We ran PBE+D3(BJ) on a freestanding sheet of Sn₂S₃Se [Cm] (1 layer) (remark: doubtful) and found that its EA is 5.1 eV.